Computed values

The (100) surface of BiPoONF₂ (space group No. 25) was studied in r2SCAN (remark: perhaps lowered by a distortion), where its γ_surf equals 0.30 J m-2. The (510) surface of La₅Cr₅O₁₄ (lanthanum chromium oxide) (space group No. 15) was studied in r2SCAN+U, where its γ_surf equals 1.43 J m-2. The (211) surface of AuAs₃ (gold arsenide) (space group No. 122) was studied in r2SCAN+rVV10, where its γ_surf equals 0.44 J m-2. Within r2SCAN, the (213̄1) surface of TaNiB (tantalum nickel boride) (space group No. 189) (spin-paired calculation) is found to have a γ_surf of 3.21 J m-2.